gaseous ZrCpH2, name: (cyclopentadienyl)dihydridozirconium / ωB97M-V//ωB97X-D3(BJ) / zirconium 4d content of the orbital containing the added electron in the relaxed negative ion 83 % / carbon 2p content of the orbital containing the added electron in the relaxed negative ion 15 % / r_rms of the extra electron's orbital in the relaxed anion 1.7 Å
gaseous ZrCl3(NSi2H6), name: trichloro(disilylamido)zirconium / ωB97M-V//ωB97X-D3(BJ) / zirconium 4d content of the orbital containing the added electron in the relaxed negative ion 71 % / chlorine 3p content of the orbital containing the added electron in the relaxed negative ion 10 % / zirconium 5s content of the orbital containing the added electron in the relaxed negative ion 7 % / fraction of the relaxed anion's excess-electron orbital outside the occupied free-atom shells 7 % / r_rms of the extra electron's orbital in the relaxed anion 1.7 Å
gaseous ZrCl2(NMe2)2, name: dichlorobis(dimethylamido)zirconium / ωB97M-V//ωB97X-D3(BJ) / zirconium 4d content of the orbital containing the added electron in the relaxed negative ion 77 % / zirconium 5s content of the orbital containing the added electron in the relaxed negative ion 10 % / chlorine 3p content of the orbital containing the added electron in the relaxed negative ion 5 % / fraction of the relaxed anion's excess-electron orbital outside the occupied free-atom shells 4 % / r_rms of the extra electron's orbital in the relaxed anion 1.7 Å
gaseous ZrCp(NH2)3, name: triamido(cyclopentadienyl)zirconium / ωB97M-V//ωB97X-D3(BJ) (remark: more diffuse functions might bind the anion more; the ion is at best metastable) / zirconium 4d content of the orbital containing the added electron in the relaxed negative ion 72 % / carbon 2p content of the orbital containing the added electron in the relaxed negative ion 10 % / hydrogen 1s content of the orbital containing the added electron in the relaxed negative ion 6 % / zirconium 5s content of the orbital containing the added electron in the relaxed negative ion 4 % / fraction of the relaxed anion's excess-electron orbital outside the occupied free-atom shells 5 % / r_rms of the extra electron's orbital in the relaxed anion 2.0 Å
gaseous ZrCl2I, name: dichloroiodozirconium / ωB97M-V//ωB97X-D3(BJ) (remark: a ground state's spin is unsure) / zirconium 4d content of the orbital containing the added electron in the relaxed negative ion 82 % / iodine 5p content of the orbital containing the added electron in the relaxed negative ion 9 % / fraction of the relaxed anion's excess-electron orbital outside the occupied free-atom shells 6 % / r_rms of the extra electron's orbital in the relaxed anion 1.6 Å
gaseous ZrCl(OMe)2, name: chlorodimethoxozirconium / ωB97M-V//ωB97X-D3(BJ) / zirconium 4d content of the orbital containing the added electron in the relaxed negative ion 51 % / zirconium 5s content of the orbital containing the added electron in the relaxed negative ion 43 % / fraction of the relaxed anion's excess-electron orbital outside the occupied free-atom shells 5 % / r_rms of the extra electron's orbital in the relaxed anion 2.3 Å
gaseous Zr(NMe2)4, name: tetrakis(dimethylamido)zirconium (TDMAZ) / ωB97M-V//ωB97X-D3(BJ) (remark: the ion is at best metastable) / zirconium 4d content of the orbital containing the added electron in the relaxed negative ion 84 % / zirconium 5s content of the orbital containing the added electron in the relaxed negative ion 7 % / r_rms of the extra electron's orbital in the relaxed anion 1.8 Å